Q: What does r2SCAN+rVV10 + harmonic transition-state theory on rescaled rev-vdW-DF2 geometries and vibrations give for F diffusion into the Si-terminated Mo3Si(110) surface (most weakly bound atom of a 10.3 atoms/nm² F adlayer (7 per cell), the rest remaining adsorbed, from its most stable subsurface site within 2.15 Å of the surface to its most stable site at a depth of 2.15–4.3 Å) (remark: not checked against measurements)?
A: The common logarithm of the first-order rate constant (s⁻¹) at 200 °C is 12.5, the common logarithm of the first-order rate constant (s⁻¹) at 300 °C is 12.6 and the common logarithm of the first-order rate constant (s⁻¹) at 400 °C is 12.6.

Q: What does transition-state theory on r2SCAN+rVV10 give for the reaction Se-Se + HF → Se-F + H-Se of one molecule with one Se-Se bond in As2Se3 in non-crystalline form (one selected 2.35 Å bond with a low TS, the attacked Se bonded to 1 Se and 1 As, the leaving Se bonded to 1 Se and 1 As at 92° to the bond) (remark: not checked against measurements; a learned potential made the glass; other bonds change too; may be several orders of magnitude too high; the highest of 2 saddles; the attacked bond doesn't fully break; a higher saddle may lie on the way; no tunnelling or back reaction)?
A: The base-10 logarithm of the unimolecular rate constant in s⁻¹ for reaction of the pre-reactive complex at 25 °C is -18.8 and the log10 of the reaction rate per bond in s⁻¹ at 25 °C, in equilibrium with the gas at 1 bar is -18.9.

Task: estimate the rev-vdW-DF2 + harmonic transition-state theory result for inward diffusion of F at the Cu(100) surface (the most weakly bound atom of an adsorbed layer of 5.1 F atoms/nm² (3 per cell), with the others left on the surface, from its most stable site on the surface to that 2.15 to 4.3 Å deep) (remark: not checked against measurements; a lower route may have been missed; the saddle leads to a state with another adatom moved).
Answer: common logarithm of the first-order rate constant (s⁻¹) at 200 °C -20.9, common logarithm of the first-order rate constant (s⁻¹) at 300 °C -15.2 and common logarithm of the first-order rate constant (s⁻¹) at 400 °C -11.1

Task: estimate the transition-state theory on r2SCAN+rVV10 result for the reaction Si-Si + NH3 → Si-NH2 + H-Si of one molecule with one Si-Si bond in non-crystalline SiOₓ of composition x = 1.75 (Si40O70 cell) (one typical site, d(Si–Si) = 2.32 Å, attacked Si bound to 3 O + 1 Si, leaving Si to 2 O + 2 Si, ∠(attacked–leaving–neighbor) = 106°, 106°, 117°) (remark: not checked against measurements; the glass is a bond-switching model; other bonds change too; may be several orders of magnitude too high; includes the molecule's move from another atom, where it may react more easily; the search may have missed a lower form; no tunnelling or back reaction).
Answer: base-10 logarithm of the unimolecular rate constant in s⁻¹ for reaction of the pre-reactive complex at 25 °C -36.0

Task: estimate the r2SCAN+rVV10 + harmonic transition-state theory on rescaled rev-vdW-DF2 geometries and vibrations result for migration of the O atom deeper into Ru at its (10-11) surface (starting at the energetically preferred surface site and ending at the preferred site in the first 2.15 Å below the surface, 1.5 O atoms/nm²) (remark: the same calculation in rev-vdW-DF2 missed its lab check).
Answer: common logarithm of the first-order rate constant (s⁻¹) at 200 °C -21.4, common logarithm of the first-order rate constant (s⁻¹) at 300 °C -15.4 and common logarithm of the first-order rate constant (s⁻¹) at 400 °C -11.2

Task: estimate the transition-state theory on r2SCAN+rVV10 result for the reaction Si-O + HF → Si-F + H-O of one molecule with one Si-O bond in CaMgSi2O6 in non-crystalline form (one bond chosen as representative, 1.65 Å long, coordination 4 O at the attacked Si and 2 Si at the leaving O, angle at that O 121°) (remark: not checked against measurements; a learned potential made the glass; other bonds change too; may be several orders of magnitude too high; the search is unsure in glasses with a metal; includes the molecule's move from another atom, where it may react more easily; rough, as the saddle's unstable mode wasn't resolved; no tunnelling or back reaction).
Answer: base-10 logarithm of the unimolecular rate constant in s⁻¹ for reaction of the pre-reactive complex at 25 °C -18.5

Task: estimate the transition-state theory on PBE0-D3(BJ) with Lindemann falloff result for the gas-phase reaction CH2CCHNH2 → CHCCHNH + H2 (remark: the same calculation in ωB97M-V missed its lab check on main-group rates).
Answer: base-10 logarithm of the reaction rate constant in s⁻¹ at 300 °C in N2 at 100 Pa -14.8

Task: estimate the BEEF-vdW + harmonic transition-state theory on rescaled rev-vdW-DF2 geometries and vibrations result for inward diffusive transport of nitrogen at the stepped (321)-oriented Mo surface (most weakly bound N adatom at a coverage of 10.8 atoms/nm² (6 per cell), the rest remaining adsorbed, from its most stable surface site to its most stable subsurface site within 2.15 Å of the surface) (remark: not checked against measurements; a whole plane shifted sideways, so it may depend on the slab's size).
Answer: common logarithm of the first-order rate constant (s⁻¹) at 200 °C -8.0, common logarithm of the first-order rate constant (s⁻¹) at 300 °C -4.3 and common logarithm of the first-order rate constant (s⁻¹) at 400 °C -1.7

Task: estimate the r2SCAN+rVV10 + harmonic transition-state theory on rescaled rev-vdW-DF2 geometries and vibrations result for near-surface diffusion of O away from the bulk in Co/Si-terminated CoSi(100) (adsorbate density 5.1 O nm⁻² (4/cell), subsurface-to-surface path of the weakest-bound atom between its lowest-energy sites, initial depth up to 2.15 Å, remaining adsorbates on the surface) (remark: not checked against measurements; the slab may have a lower magnetic state; rough, as the saddle is mainly a motion of other atoms; the saddle leads to a state with another adatom moved).
Answer: common logarithm of the first-order rate constant (s⁻¹) at 200 °C 10.8, common logarithm of the first-order rate constant (s⁻¹) at 300 °C 11.2 and common logarithm of the first-order rate constant (s⁻¹) at 400 °C 11.5

Q: What does RPBE + harmonic transition-state theory on rescaled rev-vdW-DF2 geometries and vibrations give for migration of the F atom from a deeper site toward the Sc-terminated (010) surface of ScSi (lattice axes ordered c < a < b, the least strongly bound of 10.3 F/nm² adsorbed atoms (6 per cell), the others staying on the surface, from its preferred site 2.15 to 4.3 Å below the surface up to its preferred site in the top 2.15 Å) (remark: not checked against measurements; a whole plane shifted sideways, so it may depend on the slab's size; the saddle leads to a state with a displaced host atom; the saddle leads to a state with another adatom moved)?
A: The common logarithm of the first-order rate constant (s⁻¹) at 200 °C is 3.6, the common logarithm of the first-order rate constant (s⁻¹) at 300 °C is 5.3 and the common logarithm of the first-order rate constant (s⁻¹) at 400 °C is 6.4.

Task: estimate the transition-state theory on r2SCAN+rVV10 result for the reaction Si-Si + H2 → Si-H + H-Si of one molecule with one Si-Si bond in Si-rich a-SiN:H with 13 at.% H (Si52N56H16 model) (for cleavage of one typical 2.43 Å bond between the Si under attack (bound to 1 H, 2 N, 1 Si) and the departing Si (bound to 3 N, 1 Si, at 91°, 98° and 145° to that bond)) (remark: not checked against measurements; the glass is a bond-switching model; other bonds change too; may be several orders of magnitude too high; no tunnelling or back reaction).
Answer: base-10 logarithm of the unimolecular rate constant in s⁻¹ for reaction of the pre-reactive complex at 25 °C -27.2 and log10 of the reaction rate per bond in s⁻¹ at 25 °C, in equilibrium with the gas at 1 bar -31.9

Q: What does RPBE + harmonic transition-state theory on rescaled rev-vdW-DF2 geometries and vibrations give for outward migration of boron at W(110) (θ_B = 1.8 nm⁻², IS: lowest subsurface minimum at depth ≤ 2.15 Å, FS: lowest on-surface minimum) (remark: not checked against measurements; a lower route may have been missed)?
A: The common logarithm of the first-order rate constant (s⁻¹) at 200 °C is -1.1, the common logarithm of the first-order rate constant (s⁻¹) at 300 °C is 1.4 and the common logarithm of the first-order rate constant (s⁻¹) at 400 °C is 3.2.

Q: What does transition-state theory on r2SCAN+rVV10 give for the reaction Si-O + H2 → Si-H + H-O of one molecule with one Si-O bond in amorphous Si4O5N2 (at one 1.65 Å bond picked for a low transition state and for a low product, with the attacked Si bonded to 2 O and 2 N, and the leaving O to 2 Si at an angle of 91° to the bond) (remark: not checked against measurements; a learned potential made the glass; other bonds change too; may be several orders of magnitude too high; no tunnelling or back reaction)?
A: The base-10 logarithm of the unimolecular rate constant in s⁻¹ for reaction of the pre-reactive complex at 25 °C is -1.1 and the log10 of the reaction rate per bond in s⁻¹ at 25 °C, in equilibrium with the gas at 1 bar is -17.5.

Q: What does RPBE + harmonic transition-state theory on rescaled rev-vdW-DF2 geometries and vibrations give for migration of atomic nitrogen out toward the stepped (211) face of iridium (adsorbate density 9.6 N nm⁻² (7/cell), subsurface-to-surface path of the weakest-bound atom between its lowest-energy sites, initial depth up to 2.15 Å, remaining adsorbates on the surface) (remark: not checked against measurements)?
A: The common logarithm of the first-order rate constant (s⁻¹) at 200 °C is 8.0, the common logarithm of the first-order rate constant (s⁻¹) at 300 °C is 8.9 and the common logarithm of the first-order rate constant (s⁻¹) at 400 °C is 9.6.

Task: estimate the transition-state theory on r2SCAN+rVV10 result for the reaction Si-O + H2 → Si-H + H-O of one molecule with one Si-O bond in MgSiO3 in non-crystalline form (one representative site: d(Si–O) = 1.73 Å, attacked Si neighbors 4 O, leaving O neighbors 2 Si + 1 Mg, ∠Si–O–X = 94°, 158° from this bond) (remark: not checked against measurements; a learned potential made the glass; other bonds change too; the search is unsure in glasses with a metal; rough, as the saddle's unstable mode wasn't resolved; a higher saddle may lie on the way; no tunnelling or back reaction).
Answer: base-10 logarithm of the unimolecular rate constant in s⁻¹ for reaction of the pre-reactive complex at 400 °C 1.9, log10 of the reaction rate per bond in s⁻¹ at 400 °C, in equilibrium with the gas at 1 bar -13.6, base-10 logarithm of the unimolecular rate constant in s⁻¹ for reaction of the pre-reactive complex at 900 °C 6.7 and log10 of the reaction rate per bond in s⁻¹ at 900 °C, in equilibrium with the gas at 1 bar -5.0

Task: estimate the transition-state theory on r2SCAN+rVV10 result for the reaction Si-O + CH3OH → Si-OCH3 + H-O of one molecule with one Si-O bond in amorphous SiOCN with 11% H (modelled as Si40O40N18C10H14) (at one 1.64 Å bond picked as typical, with the attacked Si bonded to 2 O and 2 C, and the leaving O to 2 Si at an angle of 120° to the bond) (remark: not checked against measurements; the glass is a bond-switching model; other bonds change too; may be several orders of magnitude too high; the attacked bond doesn't fully break; no tunnelling or back reaction).
Answer: base-10 logarithm of the unimolecular rate constant in s⁻¹ for reaction of the pre-reactive complex at 25 °C -35.5 and log10 of the reaction rate per bond in s⁻¹ at 25 °C, in equilibrium with the gas at 1 bar -35.5

Q: What does r2SCAN+rVV10 + harmonic transition-state theory on rescaled rev-vdW-DF2 geometries and vibrations give for inward diffusion of S at the Si-terminated C49-TiSi2(021) surface (axes a < c < b, 1.2 S atoms/nm², from its most stable site up to 2.37 Å deep to that 2.37 to 4.73 Å deep) (remark: not checked against measurements; the real surface would probably be partly covered by its own adatoms; a host atom moved far off its site; metastable, as a structure with a displaced host atom lies over 1 eV lower)?
A: The common logarithm of the first-order rate constant (s⁻¹) at 200 °C is -20.8, the common logarithm of the first-order rate constant (s⁻¹) at 300 °C is -15.0 and the common logarithm of the first-order rate constant (s⁻¹) at 400 °C is -10.9.

Q: What does RPBE + harmonic transition-state theory on rescaled rev-vdW-DF2 geometries and vibrations give for inward diffusion of H at the Rh(100) surface (the most weakly bound atom of an adsorbed layer of 15.5 H atoms/nm² (9 per cell), with the others left on the surface, from its most stable site on the surface to that up to 2.15 Å deep, no tunneling) (remark: not checked against measurements)?
A: The common logarithm of the first-order rate constant (s⁻¹) at 200 °C is 4.6, the common logarithm of the first-order rate constant (s⁻¹) at 300 °C is 6.1 and the common logarithm of the first-order rate constant (s⁻¹) at 400 °C is 7.1.

Q: What does r2SCAN+rVV10 + harmonic transition-state theory on rescaled rev-vdW-DF2 geometries and vibrations give for outward migration of nitrogen at Pt(111) (adsorbed nitrogen at 10.6 atoms per nm² (5 per cell), only the most loosely bound atom below the surface, moving from its most favorable site between 2.15 and 4.3 Å deep to the most favorable one at most 2.15 Å deep) (remark: not checked against measurements)?
A: The common logarithm of the first-order rate constant (s⁻¹) at 200 °C is -7.0, the common logarithm of the first-order rate constant (s⁻¹) at 300 °C is -3.4 and the common logarithm of the first-order rate constant (s⁻¹) at 400 °C is -0.9.

Task: estimate the RPBE + harmonic transition-state theory on rescaled rev-vdW-DF2 geometries and vibrations result for N in-diffusion at Al/Rh-terminated RhAl(110) (starting at the energetically preferred surface site and ending at the preferred site in the first 2.15 Å below the surface, 1.3 N atoms/nm²) (remark: not checked against measurements).
Answer: common logarithm of the first-order rate constant (s⁻¹) at 200 °C -7.0, common logarithm of the first-order rate constant (s⁻¹) at 300 °C -3.5 and common logarithm of the first-order rate constant (s⁻¹) at 400 °C -1.1

Q: What does transition-state theory on r2SCAN+rVV10 give for the reaction Si-N + H2S → Si-SH + H-N of one molecule with one Si-N bond in Si2N2O in non-crystalline form (one typical site, r(Si–N) = 1.73 Å, CN of attacked Si = 1 O + 3 N, CN of leaving N = 3 Si, θ(Si–N–Si) = 108°, 111° from the reacting bond) (remark: not checked against measurements; a learned potential made the glass; may be several orders of magnitude too high; the attacked bond doesn't fully break; no tunnelling or back reaction)?
A: The base-10 logarithm of the unimolecular rate constant in s⁻¹ for reaction of the pre-reactive complex at 25 °C is -65.6 and the log10 of the reaction rate per bond in s⁻¹ at 25 °C, in equilibrium with the gas at 1 bar is -75.7.

Task: estimate the rev-vdW-DF2 + harmonic transition-state theory result for inward F diffusion at the RuSi(110) surface (CsCl structure, Ru/Si termination) (starting at the energetically preferred surface site and ending at the preferred site in the first 2.15 Å below the surface, 1.4 F atoms/nm²) (remark: not checked against measurements; the shallow and deep sites lie at nearly one depth; rough, as the saddle is mainly a motion of other atoms; the saddle leads to a state with a displaced host atom).
Answer: common logarithm of the first-order rate constant (s⁻¹) at 200 °C -42.7, common logarithm of the first-order rate constant (s⁻¹) at 300 °C -33.1 and common logarithm of the first-order rate constant (s⁻¹) at 400 °C -26.4

Q: What does transition-state theory on r2SCAN+rVV10 give for the reaction Al-O + HF → Al-F + H-O of one molecule with one Al-O bond in MgAl2O4 in non-crystalline form (attack on Al with 4 O ligands, at one bond of length 1.76 Å selected for a low TS, leaving O attached to 2 Al and 1 Mg at 109° and 151° relative to the bond) (remark: not checked against measurements; a learned potential made the glass; other bonds change too; may be several orders of magnitude too high; the search is unsure in glasses with a metal; includes the molecule's move from another atom, where it may react more easily; rough, as the saddle's unstable mode wasn't resolved; the attacked bond doesn't fully break; a higher saddle may lie on the way; no tunnelling or back reaction)?
A: The base-10 logarithm of the unimolecular rate constant in s⁻¹ for reaction of the pre-reactive complex at 25 °C is 10.6.

Q: What does rev-vdW-DF2 + harmonic transition-state theory give for F in-diffusion at Si-terminated tetragonal WSi2(112) (most weakly bound atom of a 4.8 atoms/nm² F adlayer (4 per cell), the rest remaining adsorbed, from its most stable subsurface site within 2.15 Å of the surface to its most stable site at a depth of 2.15–4.3 Å) (remark: not checked against measurements; a host atom moved far off its site)?
A: The common logarithm of the first-order rate constant (s⁻¹) at 200 °C is -18.3, the common logarithm of the first-order rate constant (s⁻¹) at 300 °C is -12.9 and the common logarithm of the first-order rate constant (s⁻¹) at 400 °C is -9.0.

Task: estimate the r2SCAN+rVV10 + harmonic transition-state theory on rescaled rev-vdW-DF2 geometries and vibrations result for outward diffusion of O at the Al-terminated γ-TiAl(110) surface (indices of the four-atom cell, the most weakly bound atom of an adsorbed layer of 10.2 O atoms/nm² (7 per cell), with the others left on the surface, from its most stable site up to 2.15 Å deep to that on the surface) (remark: not checked against measurements; the slab may have a lower magnetic state; metastable, as a structure with another adatom moved lies lower; a lower minimum on the inner side makes the barrier from there higher; the saddle leads to a state with another adatom moved).
Answer: common logarithm of the first-order rate constant (s⁻¹) at 200 °C 5.5, common logarithm of the first-order rate constant (s⁻¹) at 300 °C 6.9 and common logarithm of the first-order rate constant (s⁻¹) at 400 °C 7.8

Q: What does r2SCAN+rVV10 + harmonic transition-state theory on rescaled rev-vdW-DF2 geometries and vibrations give for inward diffusion of O at the Ni-terminated δ-Ni2Si(100) surface (axes b < a < c, the most weakly bound atom of an adsorbed layer of 9.6 O atoms/nm² (5 per cell), with the others left on the surface, from its most stable site on the surface to that up to 2.15 Å deep) (remark: not checked against measurements; metastable, as a structure with another adatom moved lies lower; magnetic, but relaxed without spin; the highest saddle may be that of a move along the surface; the saddle leads to a state with another adatom moved)?
A: The common logarithm of the first-order rate constant (s⁻¹) at 200 °C is 7.0, the common logarithm of the first-order rate constant (s⁻¹) at 300 °C is 8.1 and the common logarithm of the first-order rate constant (s⁻¹) at 400 °C is 8.8.

Q: What does rev-vdW-DF2 + harmonic transition-state theory give for O diffusion into the Si-terminated IrSi(011) surface (b < a < c setting, least strongly bound atom of a 5.1 nm⁻² O adlayer (4/cell), the rest staying adsorbed, lowest-energy surface site → lowest-energy site ≤ 2.15 Å deep) (remark: not checked against measurements; the layer reconstructs the surface, and other reconstructions may be lower; metastable, as a structure with a displaced host atom lies lower; a whole plane shifted sideways, so it may depend on the slab's size; rough, as the saddle is mainly a motion of other atoms; the saddle leads to a state with another adatom moved)?
A: The common logarithm of the first-order rate constant (s⁻¹) at 200 °C is -0.7, the common logarithm of the first-order rate constant (s⁻¹) at 300 °C is 1.7 and the common logarithm of the first-order rate constant (s⁻¹) at 400 °C is 3.3.

Q: What does BEEF-vdW + harmonic transition-state theory on rescaled rev-vdW-DF2 geometries and vibrations give for outward diffusion of F at the Al/Co-terminated CoAl(110) surface (the most weakly bound atom of an adsorbed layer of 4.4 F atoms/nm² (3 per cell), with the others left on the surface, from its most stable site up to 2.15 Å deep to that on the surface) (remark: not checked against measurements)?
A: The common logarithm of the first-order rate constant (s⁻¹) at 200 °C is 12.9, the common logarithm of the first-order rate constant (s⁻¹) at 300 °C is 12.9 and the common logarithm of the first-order rate constant (s⁻¹) at 400 °C is 13.0.

Q: What does transition-state theory on r2SCAN+rVV10 give for the reaction Sn-O + H2 → Sn-H + H-O of one molecule with one Sn-O bond in amorphous ZnSnO3 (at one 2 Å bond picked as typical, with the attacked Sn bonded to 5 O, and the leaving O to 2 Sn and 1 Zn at angles of 126° and 132° to the bond) (remark: not checked against measurements; a learned potential made the glass; the search is unsure in glasses with a metal; reducing the cations instead may be far more favourable; the attacked bond doesn't fully break; no tunnelling or back reaction)?
A: The base-10 logarithm of the unimolecular rate constant in s⁻¹ for reaction of the pre-reactive complex at 400 °C is 4.6, the log10 of the reaction rate per bond in s⁻¹ at 400 °C, in equilibrium with the gas at 1 bar is -4.8, the base-10 logarithm of the unimolecular rate constant in s⁻¹ for reaction of the pre-reactive complex at 900 °C is 7.9 and the log10 of the reaction rate per bond in s⁻¹ at 900 °C, in equilibrium with the gas at 1 bar is 0.1.

Task: estimate the BEEF-vdW + harmonic transition-state theory on rescaled rev-vdW-DF2 geometries and vibrations result for migration of the C atom from a deeper site toward the Si-terminated (021) surface of ZrSi2 (axes c < a < b, 1.6 C atoms/nm², from its most stable site 2.58 to 5.16 Å deep to that up to 2.58 Å deep) (remark: not checked against measurements).
Answer: common logarithm of the first-order rate constant (s⁻¹) at 200 °C 4.7, common logarithm of the first-order rate constant (s⁻¹) at 300 °C 6.2 and common logarithm of the first-order rate constant (s⁻¹) at 400 °C 7.2

Q: What does transition-state theory on r2SCAN+rVV10 give for the reaction Si-CH3 + H2S → Si-SH + CH4 of one molecule with one Si-CH3 bond in porous carbon-doped oxide (SiCOH) with a methyl-to-silicon ratio of 2:3 (Si27C18O45H54 supercell) (at one 1.84 Å bond picked as typical, with the attacked Si bonded to O at 1.62, O at 1.62, O at 1.64 and C at 1.84 Å, and the leaving C to H at 1.09, H at 1.09, H at 1.10 and Si at 1.84 Å at angles of 111°, 111° and 111° to the bond) (remark: not checked against measurements; the glass is a bond-switching model; may be several orders of magnitude too high; no tunnelling or back reaction)?
A: The base-10 logarithm of the unimolecular rate constant in s⁻¹ for reaction of the pre-reactive complex at 25 °C is -31.0 and the log10 of the reaction rate per bond in s⁻¹ at 25 °C, in equilibrium with the gas at 1 bar is -32.7.

Task: estimate the transition-state theory on r2SCAN+rVV10 result for the reaction Al-O + HBr → Al-Br + H-O of one molecule with one Al-O bond in Al3O3N in non-crystalline form (cleavage of one typical 1.76 Å bond between the attacked Al (bonded to 2 O, 2 N) and O (bonded to 3 Al, at 93° and 137° to the cleaved bond)) (remark: not checked against measurements; a learned potential made the glass; other bonds change too; may be several orders of magnitude too high; the search is unsure in glasses with a metal; the attacked bond doesn't fully break; no tunnelling or back reaction).
Answer: base-10 logarithm of the unimolecular rate constant in s⁻¹ for reaction of the pre-reactive complex at 25 °C 10.6 and log10 of the reaction rate per bond in s⁻¹ at 25 °C, in equilibrium with the gas at 1 bar -75.5